DFT results

Within r²SCAN ΔSCF on r²SCAN+rVV10 geometries, a Cl atom (in BCl2; bonded to B; one of 2 alike) of reacted BCl3 (split into CH3BCl2 (with CH3 from the slab, with no bond to the surface) and Cl (on Si)) on α-cristobalite SiO2(101) with 2.4 OSiMe3 and 2.4 OH per nm² (coverage 0.61 per nm²) (remark: not checked against measurements; one of several forms of this termination; other products may be lower) is found to have a Cl 2p3/2 XPS chemical shift referenced to the Cl atom bonded to B in the free BCl<sub>3</sub> molecule of -1.80 eV, a ΔBE_initial(Cl 2p3/2) vs. Cl bonded to B in BCl<sub>3</sub>(g) of -1.04 eV and a Cl 2p3/2 BE shift due to final-state effects, referenced to Cl bound to B in BCl<sub>3</sub> vapor of -0.76 eV.
Within DFT-HSE06, a vanadium interstitial defect in c-Si (in its lowest form at each charge) (remark: the spin is unsure) is found to have a trap level E<sub>t</sub> − E<sub>v</sub> (2+/+) of 0.43 eV, a pressure derivative of the (+2/+1) level position above the valence-band maximum of -8 meV/GPa and a shift per unit pressure of the (+2/+1) trap depth measured from the conduction band edge, E<sub>C</sub> − E<sub>T</sub> of -10 meV/GPa.
Within B2GP-PLYP-D3(BJ)//ωB97X-D3(BJ), the reaction AuCl(NH<sub>3</sub>)(g) → AuCl(g) + NH<sub>3</sub>(g) (remark: not checked against measurements) is found to have a BDE at 0 K of 2.03 eV.
Interstitial C in zinc-blende AlAs (F-43m) was studied in DFT-r2SCAN (remark: the spin is unsure; a lower state may be missing), where its on-site magnetic moment of C in the -1 charge state, integrated over the PAW sphere equals 0.07 μ_B.